Simulation summary

| crystal | symmetry | functional | bulk modulus B [GPa] | lab value |
|---|---|---|---|---|
| triclinic KAlSi₃O₈ | P1̄ | r2SCAN | 64 | bulk modulus = 57.8 GPa (microcline, literature value used as rock-model input) |